Computed values

1. HfNb (Fd-3m): DFT (PBEsol) average DOS within approximately ±0.2 eV of the Fermi level 1.623 states/eV per atom, average v_F 4.296 10⁵ m/s
2. WTaMo4 (Cmmm): HSE06 hybrid DFT average DOS within approximately ±0.2 eV of the Fermi level 0.379 states/eV per atom
3. Au2Al (C2/m): SG4 (remark: doubtful: it relaxed to a cell whose proportions differ from the given one's by over 8%) average DOS within approximately ±0.2 eV of the Fermi level 0.250 states/eV per atom
4. WIr2Ga (P4/mmm), on the lattice of TaIr2Ga: r2SCAN meta-GGA average DOS within approximately ±0.2 eV of the Fermi level 0.270 states/eV per atom, average v_F 7.618 10⁵ m/s, direction-averaged Drude plasma frequency 5.628 eV, ħω_p,ab 5.593 eV, Drude ħω_p (c-axis component) 5.697 eV, direction-averaged ρλ 13.96 10⁻¹⁶ Ω m²
5. CrB-type MoB: HSE06 hybrid DFT average DOS within approximately ±0.2 eV of the Fermi level 0.353 states/eV per atom, average v_F 6.928 10⁵ m/s
6. ZrInAl2 (I-4m2): WC average DOS within approximately ±0.2 eV of the Fermi level 0.329 states/eV per atom, average v_F 6.262 10⁵ m/s
7. HfRhNiCu (Pmmm): DFT (PBEsol) average DOS within approximately ±0.2 eV of the Fermi level 0.293 states/eV per atom, average v_F 2.879 10⁵ m/s
8. Ir2Rh (Immm): BEEF-vdW average DOS within approximately ±0.2 eV of the Fermi level 1.089 states/eV per atom, average v_F 5.058 10⁵ m/s
9. CoCu2 (P-62m): DFT (PBEsol) average DOS within approximately ±0.2 eV of the Fermi level 1.310 states/eV per atom, spin polarisation near the Fermi level -71.75 %, arithmetic mean of the Voigt and Reuss shear moduli 44.34 GPa, polycrystalline Young's modulus (Hill) 123.0 GPa, elastic tensor component C11 284.8 GPa, elastic tensor component C12 147.8 GPa
10. CrCoNi2 (P4/mmm), at the lattice parameters of CrCoPt2: DFT (PBEsol) (remark: doubtful) average DOS within approximately ±0.2 eV of the Fermi level 1.500 states/eV per atom, average v_F 1.767 10⁵ m/s, spin polarisation near the Fermi level 93.93 %, largest local magnetic moment (spin contribution) 2.775 μB
11. Ti4Zr (I4/m): rev-vdW-DF2 average DOS within approximately ±0.2 eV of the Fermi level 1.501 states/eV per atom
12. Heusler HfRu2Sn (Fm-3m): r2SCAN meta-GGA average DOS within approximately ±0.2 eV of the Fermi level 0.098 states/eV per atom, arithmetic mean of the Voigt and Reuss shear moduli 122.8 GPa, polycrystalline Young's modulus (Hill) 310.5 GPa, elastic tensor component C11 385.2 GPa, elastic tensor component C12 137.1 GPa, elastic tensor component C44 121.9 GPa
13. LaMg2Zn2 (I4/mmm): HSE06 hybrid DFT average DOS within approximately ±0.2 eV of the Fermi level 0.640 states/eV per atom
14. Ta2NbAsP2 (Amm2), uniaxially strained by -3% along [001]: DFT (PBEsol) average DOS within approximately ±0.2 eV of the Fermi level 0.146 states/eV per atom, strain energy per atom 9.959 meV per atom, stress along the uniaxial loading direction (positive for tension) -6.627 GPa
15. Sc2HfN (Immm), +2.4% biaxial strain in the (001) plane, other dimensions held: r2SCAN+SOC average DOS within approximately ±0.2 eV of the Fermi level 0.720 states/eV per atom, average v_F 2.714 10⁵ m/s
16. Ta3Cr5 (P4/mmm): LAK average DOS within approximately ±0.2 eV of the Fermi level 0.594 states/eV per atom